Computed values

crystal	symmetry	method	ρλ product along the least favorable axis [×10⁻¹⁶ Ω m²]
hexagonal Ag6Zn6Ga	No. 191	r2SCAN	15.3